Compound  Case  Functional  Remark  Result
non-crystalline InGaZnO$_4$ formed by cooling at 270 kelvin per picosecond  In atom (bonded to 5 O and 1 H; to 6 O without the defect; 1.93 Å from the defect) at an O vacancy holding two H (charge +2; as one H on metal and a hydroxyl; the missing O was bonded to 2 In and 2 Ga; nearest metals Ga at 1.8 Å, In at 2.0 Å, Ga at 2.4 Å, In at 2.6 Å and In at 3.7 Å)  r²SCAN  such values missed their lab check, which had only other elements; a learned potential made the glass  quadrupole coupling constant C_Q of ¹¹⁵In -139 MHz; EFG asymmetry parameter η 0.73
a-In-Ga-O (cation ratio In:Ga = 1:5)  In atom (bonded to 4 O; to 5 O without the defect; 3.18 Å from the defect) at an O vacancy holding two H (charge +2; as one H on metal and a hydroxyl; the missing O was bonded to 1 In and 3 Ga; nearest metals Ga at 1.9 Å, Ga at 2.2 Å, Ga at 2.3 Å, In at 2.5 Å and Ga at 3.6 Å)  LAK on r²SCAN geometries  such values missed their lab check, which had only other elements; a learned potential made the glass  quadrupole coupling constant C_Q of ¹¹⁵In 154 MHz
In$_2$O$_3$ (amorphous)  In atom (bonded to 6 O at 2.11 to 2.33 Å), sample 2, generated by quenching, no defect introduced  r²SCAN  such values missed their lab check, which had only other elements; a learned potential made the glass  quadrupole coupling constant C_Q of ¹¹⁵In -154 MHz; EFG asymmetry parameter η 0.19
amorphous In-Ga-Zn oxide (In:Ga:Zn = 4:2:3)  In atom (bonded to 6 O; 2.21 Å from the defect) at an O vacancy (charge +2; the missing O was bonded to 2 In, 1 Ga and 1 Zn; nearest metals Zn at 2.0 Å, In at 2.2 Å, Ga at 2.3 Å, In at 2.6 Å and Zn at 3.1 Å)  HSE06 on r²SCAN geometries  such values missed their lab check, which had only other elements; a learned potential made the glass  quadrupole coupling constant C_Q of ¹¹⁵In -276 MHz
a-InGaZnO (In:Ga:Zn = 1:3:2)  In atom (bonded to 4 O; to 5 O without the defect; 3.60 Å from the defect) at an O vacancy holding two H (charge +2; as one H on metal and a hydroxyl; the missing O was bonded to 2 Ga and 1 Zn; nearest metals Ga at 1.7 Å, Zn at 1.9 Å, Ga at 2.5 Å, Ga at 3.1 Å and In at 3.5 Å)  LAK on r²SCAN geometries  such values missed their lab check, which had only other elements; a learned potential made the glass  quadrupole coupling constant C_Q of ¹¹⁵In 316 MHz
a-In-Zn-O (cation ratio In:Zn = 1:3)  In atom (bonded to 6 O; 3.30 Å from the defect) at an O vacancy holding two H (charge 0; as two H on metals; the missing O was bonded to 2 In and 2 Zn; nearest metals Zn at 1.9 Å, Zn at 2.3 Å, In at 2.4 Å, In at 2.6 Å and Zn at 2.7 Å)  LAK on r²SCAN geometries  such values missed their lab check, which had only other elements; a learned potential made the glass; includes a lasting rearrangement of the glass; the sign means little, as η is near 1  quadrupole coupling constant C_Q of ¹¹⁵In -121 MHz
a-In-Zn-O (cation ratio In:Zn = 2:1)  In atom (bonded to 6 O; 2.57 Å from the defect) at interstitial H (charge -1; as a hydroxyl; nearest metals Zn at 2.2 Å, In at 2.6 Å, Zn at 2.9 Å, In at 3.1 Å and In at 3.1 Å)  LAK on r²SCAN geometries  such values missed their lab check, which had only other elements; a learned potential made the glass; the structure isn't a minimum in HSE06; it may ionize in a larger cell; metals trap two of the electrons, and in HSE06 such forms are almost never as stable as charge +1; includes a lasting rearrangement of the glass; the sign means little, as η is near 1  quadrupole coupling constant C_Q of ¹¹⁵In -151 MHz
amorphous In-Ga-Zn oxide (In:Ga:Zn = 1:2:1)  In atom (bonded to 5 O and 1 H; to 5 O without the defect; 1.90 Å from the defect) at an O vacancy holding one H (charge +1; as H on metal; the missing O was bonded to 1 In and 2 Ga; nearest metals Ga at 1.9 Å, In at 2.0 Å, Ga at 2.9 Å, In at 3.1 Å and Zn at 3.3 Å)  HSE06 on r²SCAN geometries  such values missed their lab check, which had only other elements; a learned potential made the glass; includes a lasting rearrangement of the glass  quadrupole coupling constant C_Q of ¹¹⁵In 312 MHz
a-InGaZnO (In:Ga:Zn = 2:1:2)  In atom (bonded to 6 O; 3.73 Å from the defect) at an O vacancy (charge +2; the missing O was bonded to 2 In and 2 Zn; nearest metals Zn at 1.8 Å, In at 2.3 Å, Zn at 2.9 Å, In at 2.9 Å and Zn at 3.2 Å)  LAK on r²SCAN geometries  such values missed their lab check, which had only other elements; a learned potential made the glass  quadrupole coupling constant C_Q of ¹¹⁵In 222 MHz
a-In-Zn-O (cation ratio In:Zn = 5:1)  In atom (with a share of the trapped electrons; neighbours O at 2.12, 2.16 and 2.32 Å; nearest metal In at 2.82 Å; 2.87 Å from the defect) at interstitial H (charge -1; as a hydroxyl; nearest metals In at 2.4 Å, In at 2.6 Å, In at 2.6 Å, In at 2.9 Å and In at 3.0 Å)  HSE06 on r²SCAN geometries  such values missed their lab check, which had only other elements; a learned potential made the glass; it may ionize in a larger cell; metals trap two of the electrons, and in HSE06 such forms are almost never as stable as charge +1; includes a lasting rearrangement of the glass  quadrupole coupling constant C_Q of ¹¹⁵In -433 MHz; EFG asymmetry parameter η 0.87
a-InGaZnO (In:Ga:Zn = 3:1:2)  In atom (bonded to 5 O; 2.86 Å from the defect) at an O vacancy holding two H (charge +2; as one H on metal and a hydroxyl; the missing O was bonded to 2 In, 1 Ga and 1 Zn; nearest metals In at 2.0 Å, In at 2.2 Å, Ga at 2.2 Å, Zn at 2.9 Å and Ga at 3.4 Å)  LAK on r²SCAN geometries  such values missed their lab check, which had only other elements; a learned potential made the glass  quadrupole coupling constant C_Q of ¹¹⁵In -185 MHz
a-InGaZnO (In:Ga:Zn = 3:1:1)  In atom (bonded to 6 O; 3.98 Å from the defect) at an O vacancy holding one H (charge +1; as H on metal; the missing O was bonded to 1 In and 3 Zn; nearest metals In at 2.0 Å, Zn at 2.1 Å, Zn at 2.2 Å, Zn at 2.7 Å and Zn at 3.2 Å)  HSE06 on r²SCAN geometries  such values missed their lab check, which had only other elements; a learned potential made the glass  quadrupole coupling constant C_Q of ¹¹⁵In 244 MHz
a-InGaZnO (In:Ga:Zn = 5:1:3)  In atom (with a share of the trapped electrons; neighbours O at 2.17, 2.21 and 2.30 Å; nearest metal In at 2.94 Å; 1.35 Å from the defect) at an O vacancy (charge 0; the missing O was bonded to 2 In and 1 Zn; nearest metals In at 1.4 Å, In at 2.1 Å, Zn at 2.2 Å, In at 3.2 Å and Zn at 3.3 Å)  HSE06 on r²SCAN geometries  such values missed their lab check, which had only other elements; a learned potential made the glass  quadrupole coupling constant C_Q of ¹¹⁵In 204 MHz; EFG asymmetry parameter η 0.62
amorphous In-Ga-Zn oxide (In:Ga:Zn = 4:1:1)  In atom (bonded to 5 O and 1 H; to 5 O without the defect; 1.91 Å from the defect) at interstitial H (charge -1; as H on metal; nearest metals In at 1.8 Å, In at 1.9 Å, Zn at 3.1 Å, In at 3.3 Å and Ga at 3.3 Å)  r²SCAN  such values missed their lab check, which had only other elements; a learned potential made the glass; usually not the lowest form at this charge  quadrupole coupling constant C_Q of ¹¹⁵In 171 MHz; EFG asymmetry parameter η 0.67
a-In-Ga-O (cation ratio In:Ga = 3:1)  In atom (bonded to 5 O; to 6 O without the defect; 2.62 Å from the defect) at an O vacancy (charge 0; the missing O was bonded to 2 In and 1 Ga; nearest metals Ga at 1.6 Å, In at 2.0 Å, In at 2.6 Å, In at 2.9 Å and In at 3.7 Å)  LAK on r²SCAN geometries  such values missed their lab check, which had only other elements; a learned potential made the glass  quadrupole coupling constant C_Q of ¹¹⁵In 230 MHz
amorphous In-Ga oxide (In:Ga = 1:1)  In atom (bonded to 5 O; 3.86 Å from the defect) at interstitial H (charge -1; as a hydroxyl; nearest metals Ga at 2.5 Å, In at 2.6 Å, Ga at 2.8 Å, In at 3.2 Å and In at 3.3 Å)  r²SCAN  such values missed their lab check, which had only other elements; a learned potential made the glass; metals trap two of the electrons, and in HSE06 such forms are almost never as stable as charge +1  quadrupole coupling constant C_Q of ¹¹⁵In 285 MHz; EFG asymmetry parameter η 0.70
a-InGaZnO (In:Ga:Zn = 2:1:1)  In atom (bonded to 5 O at 2.08 to 2.18 Å), sample 5, generated by quenching, no defect introduced  r²SCAN  such values missed their lab check, which had only other elements; a learned potential made the glass  quadrupole coupling constant C_Q of ¹¹⁵In 159 MHz; EFG asymmetry parameter η 0.66
a-InGaZnO (In:Ga:Zn = 1:4:1)  In atom (bonded to 6 O; to 5 O without the defect; 2.86 Å from the defect) at interstitial H (charge -1; as a hydroxyl; nearest metals Ga at 2.6 Å, In at 2.7 Å, In at 2.8 Å, In at 2.9 Å and Zn at 2.9 Å)  LAK on r²SCAN geometries  such values missed their lab check, which had only other elements; a learned potential made the glass; metals trap two of the electrons, and in HSE06 such forms are almost never as stable as charge +1; includes a lasting rearrangement of the glass  quadrupole coupling constant C_Q of ¹¹⁵In -204 MHz
a-InGaZnO (In:Ga:Zn = 1:1:2)  In atom (bonded to 5 O at 2.03 to 2.22 Å), sample 3, generated by quenching, no defect introduced  r²SCAN with semicore states  such values missed their lab check, which had only other elements; a learned potential made the glass  quadrupole coupling constant C_Q of ¹¹⁵In 381 MHz
amorphous In-Ga-Zn oxide (In:Ga:Zn = 2:2:1)  In atom (bonded to 5 O at 2.04 to 2.24 Å), defect-free, quenched sample 3  LAK on r²SCAN geometries  such values missed their lab check, which had only other elements; a learned potential made the glass  quadrupole coupling constant C_Q of ¹¹⁵In 192 MHz
a-InGaZnO (In:Ga:Zn = 10:1:1)  In atom (bonded to 6 O; 3.14 Å from the defect) at interstitial H (charge +1; as a hydroxyl; nearest metals In at 2.5 Å, In at 2.6 Å, In at 2.6 Å, In at 2.9 Å and In at 3.1 Å)  HSE06 on r²SCAN geometries  such values missed their lab check, which had only other elements; a learned potential made the glass  quadrupole coupling constant C_Q of ¹¹⁵In 229 MHz
a-InGaZnO (In:Ga:Zn = 1:1:4)  In atom (bonded to 5 O at 2.10 to 2.31 Å), sample 3, generated by quenching, no defect introduced  HSE06 on r²SCAN geometries  such values missed their lab check, which had only other elements; a learned potential made the glass  quadrupole coupling constant C_Q of ¹¹⁵In -130 MHz
a-In-Ga-O (cation ratio In:Ga = 1:2)  In atom (with a share of the trapped electrons; neighbours O at 2.06, 2.18, 2.21 and 2.35 Å; nearest metal In at 2.77 Å; 3.78 Å from the defect) at interstitial H (charge -1; as a hydroxyl; nearest metals Ga at 2.3 Å, Ga at 2.5 Å, In at 2.7 Å, Ga at 2.9 Å and In at 3.1 Å)  r²SCAN  such values missed their lab check, which had only other elements; a learned potential made the glass; metals trap two of the electrons, and in HSE06 such forms are almost never as stable as charge +1  quadrupole coupling constant C_Q of ¹¹⁵In 313 MHz; EFG asymmetry parameter η 0.84